MgIr<sub>2</sub>In [Fm-3m], point defect Cd<sub>Mg</sub>, 1/8 substitution by OFR2 => DOS near E<sub>F</sub> (about ±0.4 eV) 0.349 states/eV per atom
Mg<sub>3</sub>RhAg<sub>2</sub> [P-3m1], point defect Va<sub>Rh</sub>[0], simulation box of 48 atoms by HSE06 hybrid DFT => DOS near E<sub>F</sub> (about ±0.4 eV) 0.267 states/eV per atom
La2AgSi3 [Fmmm] by optB88-vdW => DOS near E<sub>F</sub> (about ±0.4 eV) 0.430 states/eV per atom
RuCo<sub>2</sub>Ni<sub>2</sub>Al<sub>5</sub> [Amm2] by HSE06 hybrid DFT => DOS near E<sub>F</sub> (about ±0.4 eV) 0.222 states/eV per atom, near-E<sub>F</sub> spin polarization 1.41 %, largest single-site spin moment (m<sub>max</sub>) 1.221 μ_B
IrPt<sub>2</sub>Al<sub>3</sub> [I4/mmm], point defect Va<sub>Al</sub>[0] (next to 4 Al, 4 Ir and 4 Pt), simulation box of 24 atoms by OFR2 (remark: doubtful) => DOS near E<sub>F</sub> (about ±0.4 eV) 0.228 states/eV per atom
Sr<sub>2</sub>Rh<sub>4</sub>BiSb<sub>3</sub> [C222], point defect Va<sub>Sb</sub>[0] (5-fold site), simulation box of 30 atoms by DFT (PBEsol) => DOS near E<sub>F</sub> (about ±0.4 eV) 0.600 states/eV per atom
RuIr<sub>3</sub>Si<sub>2</sub> [Pmc2<sub>1</sub>], point defect Au<sub>Ir</sub> (next to 6 Ir, 2 Ru and 5 Si), 1/12 substitution by rev-vdW-DF2 => DOS near E<sub>F</sub> (about ±0.4 eV) 0.506 states/eV per atom
HfNb<sub>7</sub>C<sub>6</sub>Si<sub>2</sub> [P3m1], point defect W<sub>Nb</sub> (site 5 of 7), 14.3% W doping by r²SCAN+SOC => DOS near E<sub>F</sub> (about ±0.4 eV) 0.360 states/eV per atom
Au2Bi3 [P63/mmc], In substituting for Au, 1 in 12 by HSE12s => DOS near E<sub>F</sub> (about ±0.4 eV) 0.334 states/eV per atom
Ca<sub>3</sub>Pd<sub>2</sub>Ag<sub>7</sub> [C2/m], point defect Va<sub>Pd</sub>[0], simulation box of 36 atoms by DFT (PBEsol) => DOS near E<sub>F</sub> (about ±0.4 eV) 0.408 states/eV per atom
V2MoFe [Fm-3m], Ru substituting for Fe, 1 in 8 by HSE06 hybrid DFT => DOS near E<sub>F</sub> (about ±0.4 eV) 0.269 states/eV per atom
cubic Laves phase NbCo<sub>2</sub>, point defect W<sub>Nb</sub>, 1/8 substitution by HSE06 hybrid DFT => DOS near E<sub>F</sub> (about ±0.4 eV) 0.832 states/eV per atom